Simulation summary

triclinic FHf₁₂N₇Ti (space group P1), non-spin-polarized; DFT-r2SCAN; theoretical density 12.77 g/cc; cohesive energy 6.89 eV per atom; total DOS at the Fermi energy 0.498 per eV per atom